(010)-oriented Sc4O surface [Cmce] | DFT-r2SCAN | E_surf: 1.3 J/m²
LaSn3Si3 [P-3] | DFT-r2SCAN | density: 5.63 g/cm³ | decomposition energy (negative if stable): 32 meV atom⁻¹ | E_coh per atom: 4.25 eV/atom | Fermi-level density of states: 0.34 per eV per atom
RbSmGaH7 [P-1] | DFT-r2SCAN | density: 3.50 g/cm³ | decomposition energy (negative if stable): 44 meV atom⁻¹
CaMgTe2 [R-3m] | DFT-r2SCAN | theoretical band gap Eg: 2.2 eV
(100)-oriented Ba4Mn2ScSbO10F surface [I41md] | DFT-r2SCAN | work function: 2.8 eV
Zr3Fe3Ga2Si [P-62m] | DFT-r2SCAN | theoretical band gap Eg: 0.0 eV
BaNiC [P4322] | DFT-r2SCAN (remark: the magnetic order is undecided) | net spin moment: 0.1 μB/atom
CaMnZnP2 [P2/m] | DFT-r2SCAN | max. atomic moment: 3.84 μB | saturation magnetic polarisation Js: 0.00 T | energy gain of the FM state over the most stable alternative spin configuration: -275 meV per magnetic atom
Y2Zn2O5 [C2/m] | DFT-r2SCAN | net spin moment: 0.0 μB/atom
MoAu5P4 [P21/m], spin-unpolarized | r2SCAN+rVV10 | volume: 18 Å3/atom
BaTcO3 [Pm-3m] | DFT-HSE06 | max. atomic moment: 1.62 μB | saturation magnetic polarisation Js: 0.00 T | energy gain of the FM state over the most stable alternative spin configuration: -376 meV per magnetic atom
(301)-oriented CaY2O4 surface [I-42d] | DFT-r2SCAN | E_surf: 1.4 J/m²